DFT-r2SCAN run on reduced-density amorphous InGaZnO₄ (ρ = 5.24 g cm⁻³), O atom (bonded to 1 In and 2 Ga; 3.54 Å from the defect) at interstitial H (charge -1; as a hydroxyl; nearest metals Ga at 2.4 Å, Zn at 2.8 Å, In at 2.9 Å, Ga at 3.0 Å and Ga at 3.2 Å) (remark: such values missed their lab check; a learned potential made the glass; it may ionize in a larger cell; metals trap two of the electrons, and in HSE06 such forms are almost never as stable as charge +1; includes a lasting rearrangement of the glass) finished: C_Q (e²qQ/h) of ¹⁷O = 5.40 MHz, asymmetry parameter η of the electric field gradient tensor = 0.30
r2SCAN with semicore states run on amorphous In-Ga-Zn-O (In:Ga:Zn = 1:4:1), O atom (bonded to 3 Ga at 1.85 to 1.97 Å), defect-free, quenched sample 2 (remark: such values missed their lab check; a learned potential made the glass) finished: C_Q (e²qQ/h) of ¹⁷O = 5.56 MHz
ωB97M-V//ωB97X-D3(BJ) run on gaseous RhCp(thf), name: (cyclopentadienyl)(tetrahydrofuran)rhodium finished: E(cation, optimized) − E(cation, neutral geometry) = -0.45 eV
HSE06 on r2SCAN geometries run on GaN:Ge (P6_3mc, N_Ge = 9.2×10²⁰ cm⁻³, substitutional on 2.08% of the Ga sublattice), periodic array of neutral dopants, at the undoped r2SCAN lattice, no spin-orbit coupling (remark: this method missed its lab check) finished: rigid-band optical mass m*_opt along c of the undoped crystal at matched electron density = 0.376 m_e, optical effective mass normal to c of the undoped host at the same electron density in the rigid-band approximation = 0.423 m_e
r2SCAN+rVV10 run on polar orthorhombic (Pca21) ZrO₂ with Ca on 3.12% of the cation sites and compensating vacancies on 1.56% of the O sites, clamped to the polar phase's (001) plane at -2% biaxial strain, in its own lowest orientation, one quasi-random Zr31CaO63 cell finished: Q_Bader(Ca), mean = 1.58 e, Q_Bader(Zr), mean = 2.68 e, Q_Bader(O), mean = -1.35 e
DFT-r2SCAN run on zinc-blende InP (F-43m), P on In's site next to Si on In's site, charge +1, Cs symmetry, local vibrational mode: the 7th highest of 10 found about its light atoms, in a phonon gap (remark: the defect has a further local mode, which wasn't calculated; further local modes may be missing) finished: fraction of the mode's kinetic energy on a P atom 2.33 Å from the defect's Si atom = 0.03, kinetic energy distribution (KED) fraction of the mode for P at 2.29 Å from the defect P (lower-share atom of 2) = 0.02, kinetic energy distribution (KED) fraction for one indium atom in the vicinity of the defect = 0.02, tilt of the defect P atom's oscillation direction away from ⟨110⟩ = 14 deg
PBE0-D3(BJ) on r2SCAN+rVV10 geometries run on p-OSG (SiCOH) with 2 CH3 per 3 Si (cell composition Si₂₇C₁₈O₄₅H₅₄), reaction Si-O + H2O → Si-OH + H-O of one molecule with one Si-O bond, at one 1.63 Å bond picked as typical, with the attacked Si bonded to 3 O and 1 C, and the leaving O to 2 Si at an angle of 134° to the bond (remark: barely checked against measurements; the glass is a bond-switching model; probably about 0.2 eV too low, to judge by coupled cluster on molecules) finished: transition-state energy relative to the gas-phase molecule and pristine glass = 1.41 eV, activation energy Ea from the lowest-energy pre-reaction state at the bond = 1.76 eV
ωB97M-V//ωB97X-D3(BJ) run on H⁻ + CHF₂CF dissociation channel of the weakly bound gas-phase adduct CHF₂CHF⁻, parent molecule: 1,2,2-trifluoroethyl radical (remark: not checked against measurements) finished: 0 K dissociation energy = 5.10 eV
r2SCAN ΔSCF on r2SCAN+rVV10 geometries run on p(2×2) asymmetric-dimer reconstruction of clean Si(100), Ta atom (in Cl4Ta; bonded to 4 Cl, and to Si of the surface) of reacted TaCl5 (split into Cl4Ta (on Si) and Cl (on Si)), coverage 0.85 per nm² (remark: its lab check passed, but had no case like this; its calibration, in a metal, may not carry over; other products may be lower; less sure, as electrons probably drifted into a level that the hole pulls down; less sure for a transition metal in a compound) finished: Ta 4f7/2 XPS binding energy referred to the vacuum level of the surface before adsorption and calibrated to a single measured peak = 30.19 eV
transition-state theory on optB88-vdW//r2SCAN+rVV10 run on a-SiO₂ slab with 4.1 surface OH per nm², reaction O-H* + Ru(acac)3 → O-Ru(acac)2* + Hacac (Ru(acac)3 = tris(acetylacetonato)ruthenium) at a full inhibitor layer of acetic acid (bound by AcOH + OH* → C2H3O2* + H2O; 3.4 per nm²), less one molecule per cell,, 1.45 nm² cell, gas at 10 Pa (remark: not checked against measurements; crowded by its periodic images; from a constrained structure, not a true saddle; one patch of a glass that a learned potential made; the slab has a lower form; the top may be a constrained point on the way into the layer; with estimated vibrations) finished: Arrhenius Ea of the reaction from the adsorbed state at 250 °C = 1.75 eV, log k (base 10, k in s⁻¹) for the surface reaction from the adsorbed state at 250 °C = -6.4
r2SCAN+rVV10 run on acetic acid adsorbed on bare monoclinic WO3(001), coverage 0.92 per nm², intact finished: slab deformation energy = 0.30 eV, ΔE_def of the adsorbate = 0.13 eV, adsorbate-surface interaction energy E_int at the adsorbed geometry = -1.90 eV, non-local dispersion part of the adsorption energy = -0.32 eV
B2GP-PLYP-D3(BJ)//ωB97X-D3(BJ) run on gaseous Al(SiMe3)Cl, name: chloro(trimethylsilyl)aluminium (remark: not checked against measurements) finished: vertical ionization potential = 6.93 eV, adiabatic ionization energy (rearranged cation) = 5.92 eV, EA_v = 0.99 eV, AEA = 1.46 eV, VDE (anion) = 1.80 eV
optB88-vdW//rev-vdW-DF2 run on CH₃CH₂C adsorbed on the Al-terminated RuAl(100) surface (remark: the same calculation in rev-vdW-DF2 missed its lab check) finished: formation energy ΔEf with respect to gaseous CH₄ and H₂ = 3.17 eV
LAK on r2SCAN geometries run on amorphous In-Ga-Zn oxide (In:Ga:Zn = 4:1:1), In atom (bonded to 5 O; to 6 O without the defect; 3.93 Å from the defect) at interstitial H (charge +1; as a hydroxyl; nearest metals Zn at 2.3 Å, In at 2.6 Å, Ga at 2.7 Å, In at 2.7 Å and In at 2.9 Å) (remark: such values missed their lab check, which had only other elements; a learned potential made the glass; includes a lasting rearrangement of the glass; the sign means little, as η is near 1) finished: C_Q (e²qQ/h) of ¹¹⁵In = 71 MHz
B2GP-PLYP-D3(BJ)//ωB97X-D3(BJ) run on the gas-phase dissociative ionization e⁻ + AlHCl → AlH + Cl⁺ + 2 e⁻ (remark: not checked against measurements) finished: reaction threshold energy from thermochemistry at 0 K = 16.54 eV
RPBE on r2SCAN geometries run on tungsten disilicide (#139), Fe_W at the (110) stacking fault, with a shift of 1/4[1-11] (remark: not checked against measurements) finished: segregation energy at the site closest to the fault plane (negative = bound) = 0.138 eV, minimum segregation energy among sites near the fault, negative if attractive = -0.110 eV
r2SCAN+rVV10 run on free-standing (211) slab of antipolar orthorhombic (Pbca) HfO₂ with 5 cation layers, indexed on a 10.0 × 5.2 × 5.0 Å cell, with 8 H2O taken up on each face per 89 Å² cell (remark: not checked against measurements) finished: mean cation Bader charge QB in cation layer 1 from the surface, averaged over the upper and lower faces = 2.66 e, mean cation Bader charge QB in cation layer 2 from the surface, averaged over the upper and lower faces = 2.66 e, mean cation Bader charge QB in cation layer 3 from the surface, averaged over the upper and lower faces = 2.66 e
HISS run on germanium, Cu_Ge defect, net spin 2 μB at charge -1 and 1 μB at charge -2 (remark: the spin is unsure; such values missed their lab check) finished: FWHM at 0 K of the luminescence from electron capture by a centre of charge -1 = 0.09 eV, full width at half maximum of the emission band at 0 K for hole capture at charge -2 = 0.04 eV
r2SCAN+rVV10 run on Er-doped monoclinic HfO₂ (P21/c) with Er on 6.25% of cation sites and charge-compensating vacancies on 1.56% of O sites, clamped to the polar phase's (001) plane at +2% biaxial strain, in its own lowest orientation, one quasi-random Hf30Er2O63 cell (remark: not checked against measurements) finished: min(apc, bpc, cpc) = 5.132 Å, pseudocubic lattice parameter bpc, with apc ≤ bpc ≤ cpc = 5.143 Å, longest cell edge in the pseudocubic setting = 5.349 Å
r2SCAN+rVV10 run on phosphosilicate glass with one P to eight Si (modelled as Si32P4O74), one H2O molecule, at one cell's lowest site, centred 2.3 Å from the nearest atom of the undisturbed glass, closest contact H to O 2.00 Å (remark: not checked against measurements; the glass is a bond-switching model) finished: solution energy (relative to the free gas, negative if bound) = -0.61 eV, E_sol(with ZPE) − E_sol(without ZPE) = 0.13 eV
r2SCAN ΔSCF on r2SCAN+rVV10 geometries run on clean Mo(110) surface, C atom (in C5H13O2Si; bonded to 3 H and C) of reacted Si(nPr)(OMe)3 (split into C5H13O2Si (on Mo) and CH3O (on Mo)), coverage 0.65 per nm² (remark: not checked against measurements; other products may be lower) finished: core-level C 1s binding-energy shift (relative to C bonded to 3 H and C in gaseous Si(nPr)(OMe)3, after adding the adsorbate-free surface's work function) = -0.90 eV, initial-state part of the C 1s shift (relative to C bonded to 3 H and C in gaseous Si(nPr)(OMe)3, after adding the adsorbate-free surface's work function) = 1.04 eV, final-state (screening) part of the C 1s shift (relative to C bonded to 3 H and C in gaseous Si(nPr)(OMe)3, after adding the adsorbate-free surface's work function) = -1.94 eV
scalar-relativistic PBE0 run on isolated neutral Mo–Re atom pair, lowest electronic state found, relative to the separate atoms (remark: not checked against measurements; lacks spin-orbit coupling, which matters here) finished: pair potential V(r) at r = 1.1 Å = 130.8 eV, pair potential V(r) at r = 1.2 Å = 76.95 eV, pair potential V(r) at r = 1.3 Å = 44.06 eV, pair potential V(r) at r = 1.4 Å = 24.02 eV, pair potential V(r) at r = 1.5 Å = 12.02 eV, pair potential V(r) at r = 1.6 Å = 5.081 eV
RPBE//r2SCAN+rVV10 run on I-adsorbed Pt(111) (θ = 1.2 I/nm², initially adsorbate-free surface), reaction I(g) → I(surface), 0.80 nm² cell (remark: r2SCAN+rVV10 missed its lab check; r2SCAN+rVV10's magnetism here may be an artefact) finished: average ΔE of reaction over the coverage range from zero to the present coverage = -2.17 eV
PBEsol + Boltzmann transport with a constant mean free path run on β-magnesium silver antimonide, r2SCAN structure (remark: not checked against measurements) finished: orbital MR (B ⊥ I, Bλ = 100 T nm, three-axis average) = 1.5 %, orbital MR (B ⊥ I, Bλ = 1000 T nm, three-axis average) = 61 %, orbital magnetoresistance with field parallel to current (average of three axes, B times mean free path = 100 T nm) = 0.31 %, orbital magnetoresistance with field parallel to current (average of three axes, B times mean free path = 1000 T nm) = 6.1 %
DFT-r2SCAN run on model 2 of an O vacancy with added 2 H near the a-SiO₂/a-InGaZnO₄ interface, 0.5 Å into the amorphous InGaZnO4 from interface 1 (remark: one site in one model; includes a wider rearrangement of the stack; a lower structure may be missing; not checked against measurements) finished: binding energy, positive = bound, referenced to 2 separate H interstitial atoms 5.0 Å into the amorphous SiO₂, at EF = EC(a-InGaZnO₄) = 1.83 eV
DFT-r2SCAN run on Cu (Fm-3m), free-standing 1.86 nm thick (111) film, 9 atomic layers, with 9 F atoms/nm² adsorbed in an ordered layer on the top face, 300 K, current along [1-21] (remark: not checked against measurements) finished: ballistic conductance per unit width = 23.6 G₀/nm, Sharvin conductance per unit cross section GSh/A = 0.986 ×10¹⁵ S/m², specific ballistic conductance (G/A) divided by its bulk value = 0.874, σ/σ_bulk (same constant τ) = 0.738, ballistic conductance ratio G/G_clean (same crystallographic direction) = 0.895
DFT-HSE06 run on beta-Si3N4 (P63/m), C on N's site next to C on N's site, charge -1, spin 1/2, on the N site with 3 Si at a mean 1.73 Å and the N site with 3 Si at a mean 1.73 Å, about C3h symmetry, nucleus: Si with 3 N at 1.74 to 1.76 Å and 1 C at 1.78 Å, 1.78 Å from the atom with the most spin, mean of 6 alike (remark: this charge is never the stable one) finished: local spin population from Voronoi analysis = 0.013 electrons, l = 0 projected spin population in the atom's PAW sphere = -0.002 electrons, integrated d spin density inside the atomic PAW sphere = 0.007 electrons
r2SCAN+rVV10//rev-vdW-DF2 run on Pd₂N (#58) (remark: not checked against measurements; counts from a falsely ferromagnetic state of an element; has imaginary modes) finished: heat of formation = 0.58 eV/atom
DLPNO-CCSD(T)/CBS//B3LYP-D4 plus ωB97M-V/SMD solvation run on aqueous cleavage of the Al-N bond of [Al(OH)3-NH2]⁻ (a cluster model of AlN in an alkali) by HF with H3O⁺, 3 further explicit waters, etchant at 1 mol/L, its parts already together, a path on which the metal first binds the new group (remark: this method missed its lab check; includes the metal's uptake of water; the metal may hold too few waters) finished: ΔG of the reactant complex vs. separated reactants (25 °C) = -132.8 kJ/mol, Gibbs free energy of the first transition state (Al-F bond formation and 3 H transfers) relative to the separated reactants at 25 °C = -111.9 kJ/mol, intermediate free energy referenced to the free reactants (bond not yet broken, entering group other than water bonded to the metal, 25 °C) = -180.5 kJ/mol, G_rel(TS2) at 25 °C (Al–N bond rupture, isolated reactants = 0) = -151.0 kJ/mol, Gibbs energy ΔG of the post-reactive complex relative to the reactants at infinite separation (25 °C) = -190.0 kJ/mol
CCSD(T)//PBE0-D3(BJ) run on gas-phase reaction Nb(OMe)5 + NH3 → Nb(NH2)(OMe)4 + MeOH (remark: not checked against measurements; the saddle lies below the separated products; the barrier from the reactants' complex may be much higher) finished: single-step enthalpy of the transition state relative to separated reactants at 298 K = 9.2 kJ/mol
ωB97M-V//ωB97X-D3(BJ) run on gaseous CH3C(O)CH2 (remark: not checked against measurements) finished: AEA = 1.69 eV
LAK on r2SCAN geometries run on amorphous In-Ga-Zn-O (In:Ga:Zn = 5:1:3), O atom (bonded to 4 In; 3.73 Å from the defect) at an O vacancy (charge 0; the missing O was bonded to 4 In; nearest metals In at 1.8 Å, In at 2.2 Å, In at 2.3 Å, In at 2.5 Å and In at 3.7 Å) (remark: such values missed their lab check; a learned potential made the glass) finished: C_Q (e²qQ/h) of ¹⁷O = 0.77 MHz